Computed values

Crystal & Case & Functional & Remark & log10 k$_{fwd}$ (k$_{fwd}$ in s⁻¹, adsorbed reactant) at 250 °C \\
\hline
amorphous SiO$_{2}$ with 4.1 OH per 100 Å² of surface & reaction [C4H12NSi]* + RuCpEt(CO)2 → [C4H12NSi]Ru(C5H5)Et(CO)* + CO (RuCpEt(CO)2 = dicarbonyl(cyclopentadienyl)(ethyl)ruthenium) at a full inhibitor layer of bis(dimethylamino)dimethylsilane (bound by SiMe2(NMe2)2 + H* → SiC4H12N* + C2H7N; 2.1 per nm²), less one molecule per cell,, 10 Pa gas pressure, 1.45 nm² cell & transition-state theory on optB88-vdW//r2SCAN+rVV10 & not checked against measurements; an unconfirmed saddle; one patch of a glass that a learned potential made; the reference layer relaxed to a lower form; the slab has a lower form; with estimated vibrations & -11.6 \\